First-principles data

Within r2SCAN meta-GGA, ZnAlON in Pmc21 (at 600 K) is found to have a κph ∥ a of 14 W/m-K, a lattice thermal conductivity along [010] of 9.2 W/m-K and a lattice thermal conductivity along the c axis of 11 W/m-K.

O3-NaCrO2 in R-3m (at 600 K) was studied in r²SCAN+U, where its κph ∥ a equals 14 W/m-K, its lattice thermal conductivity along [010] equals 14 W/m-K and its lattice thermal conductivity along the c axis equals 5.0 W/m-K.

Within r2SCAN meta-GGA, CaRuO4 in Pbcn (at 300 K) is found to have a κph ∥ a of 2.4 W/m-K, a lattice thermal conductivity along [010] of 1.8 W/m-K and a lattice thermal conductivity along the c axis of 3.3 W/m-K.

Within r2SCAN meta-GGA, ZrSc2MnS6 in R3, No. 146 (T/K = 600) is found to have a κph ∥ a of 1.5 W/m-K, a lattice thermal conductivity along [010] of 1.5 W/m-K and a lattice thermal conductivity along the c axis of 1.7 W/m-K.

GaZn2O2N in Cmc2_1, No. 36 (T/K = 300) was studied in r2SCAN meta-GGA, where its phonon thermal conductivity equals 37 W/m-K, its monoisotopic lattice thermal conductivity equals 39 W/m-K, its lattice thermal conductivity of a polycrystal with 100 nm grains equals 14 W/m-K, its lattice thermal diffusivity αL equals 13 mm²/s, its constant-volume volumetric heat capacity ρc_v equals 2.73 MJ/(m³ K) and its anharmonic phonon linewidth as a percentage of phonon frequency (weighted by heat capacity) equals 1.0.

rock-salt BaS in Fm-3m (at 300 K) was studied in r²SCAN+rVV10, where its phonon thermal conductivity equals 8.4 W/m-K, its monoisotopic lattice thermal conductivity equals 8.4 W/m-K, its lattice thermal conductivity of a polycrystal with 100 nm grains equals 3.8 W/m-K, its lattice thermal diffusivity αL equals 6.8 mm²/s, its constant-volume volumetric heat capacity ρc_v equals 1.22 MJ/(m³ K) and its anharmonic phonon linewidth as a percentage of phonon frequency (weighted by heat capacity) equals 2.4.

SnGa2CdAs4 in I-42m, No. 121 (T/K = 300) was studied in r²SCAN+rVV10, where its κph ∥ a equals 12 W/m-K, its lattice thermal conductivity along [010] equals 12 W/m-K and its lattice thermal conductivity along the c axis equals 10 W/m-K.

MnSrOSe in P2_1/m, No. 11 (T/K = 300) was studied in r2SCAN meta-GGA, where its phonon thermal conductivity equals 3.6 W/m-K, its monoisotopic lattice thermal conductivity equals 3.6 W/m-K, its lattice thermal conductivity of a polycrystal with 100 nm grains equals 2.6 W/m-K, its lattice thermal diffusivity αL equals 2.2 mm²/s, its constant-volume volumetric heat capacity ρc_v equals 1.67 MJ/(m³ K) and its anharmonic phonon linewidth as a percentage of phonon frequency (weighted by heat capacity) equals 2.1.